First-principles data

amorphous InGaZnO4, O atom (neighbours Ga at 1.80 Å (which has 4 O), Ga at 1.98 Å (5 O), In at 2.15 Å (6 O)), defect-free, quenched sample 6, 1 eV broadening, energy scale calibrated to ZnO's measured peak / r2SCAN with a full core hole (remark: not checked against measurements; a learned potential made the glass) / O K-edge XANES peak height (absolute cross section, peak 1 of 4): 0.97 Mb / O K-edge XANES peak height (absolute cross section, 2nd of 4 peaks): 0.81 Mb / peak absorption cross section σ_peak at the oxygen K edge (3rd peak out of 4): 0.73 Mb / absolute height of the 4th of 4 oxygen K-edge XAS peaks: 0.42 Mb
SiOCH, modeled as methylated amorphous SiO₂ with 2.8 Si-CH₃ and 1.4 OH per nm², reaction O-H* + Ru(EtCp)(dmpd) → O-Ru(EtCp)* + Hdmpd (Ru(EtCp)(dmpd) = (2,4-dimethylpentadienyl)(ethylcyclopentadienyl)ruthenium) at a full inhibitor layer of (dimethylamino)trimethylsilane (bound by SiMe3(NMe2) + H* → SiC3H9* + C2H7N; 0.7 per nm²), 1.45 nm² cell, gas at 10 Pa / transition-state theory on optB88-vdW//r2SCAN+rVV10 (remark: not checked against measurements; from a constrained structure, not a true saddle; one patch of a glass that a learned potential made; the slab may have a lower form; the top may be a constrained point on the way into the layer; with estimated vibrations) / Arrhenius activation energy referenced to the adsorbed state at 250 °C: 1.62 eV / log10 of the forward rate constant from the adsorbed state (s⁻¹) at 250 °C: -1.9 / log kb (base 10, backward reaction, s⁻¹) at 250 °C: 4.0 / log10 of the reaction probability at 250 °C: -13.5